Calculated properties

Ag2CdSnSe2S2 (space group Fmm2), In on Cd's site by HSE06 hybrid DFT → (+/0) donor level above the valence band 0.89 eV, (+/0) donor level below the conduction band 0.01 eV
Ba(NO3)Cl (space group Pnma), O interstitial by r²SCAN with HSE06 band edges (remark: further charges may be stable) → (2+/+) double donor level above the valence band 0.33 eV, (2+/+) double donor level below the conduction band 4.57 eV, (+/0) donor level above the valence band 1.19 eV, (+/0) donor level below the conduction band 3.71 eV, (0/2−) transition level above the valence band 3.89 eV, (0/2−) transition level below the conduction band 1.00 eV
CaMgGe (space group Pnma), La substituting for Ca by DD-RSH-CAM (remark: further charges may be stable) → (+/0) donor level above the valence band 0.17 eV, (+/0) donor level below the conduction band 0.01 eV
Sr2Ge2Se5 (space group P21/c), interstitial H atom by r²SCAN+rVV10 with HSE06 band edges (remark: further charges may be stable) → (+/−) transition level above the valence band 1.59 eV, (+/−) transition level below the conduction band 0.55 eV
C (space group Fd-3m), Be on C's site next to N on C's site by HSE06 hybrid DFT → (+/0) donor level above the valence band 0.19 eV, (+/0) donor level below the conduction band 5.12 eV, (0/−) acceptor level above the valence band 1.26 eV, (0/−) acceptor level below the conduction band 4.04 eV
1T-zirconium diselenide, N substituting for Se by r²SCAN+rVV10 with HSE06 band edges → (0/−) acceptor level above the valence band 0.01 eV, (0/−) acceptor level below the conduction band 0.96 eV
BiInSe3 (space group R3m), Mg substituting for In by HSE06 hybrid DFT → (0/−) acceptor level above the valence band 0.00 eV, (0/−) acceptor level below the conduction band 1.22 eV
HfO2 (space group Pca21), F on O's site next to interstitial O by PBE0 (remark: the host may rearrange around F_O–O_i(+1); F_O–O_i(-1) has rearranged away from the named sites) → (+/−) transition level above the valence band 2.28 eV